r²SCAN+rVV10 gives diamond(100)-(2×1) with each dimer atom capped by one H, plus 1.0 nm⁻² adsorbed HF (surface area of 1.01 nm² per cell) (remark: a rebuilt layer, which a real surface needn't reach; from a provisional projection) a mean ICOHP per H-C bond, added H with 1 C neighbors of -9.25 eV and an average H–C ICOBI of added H atoms coordinated to 1 C of 0.90.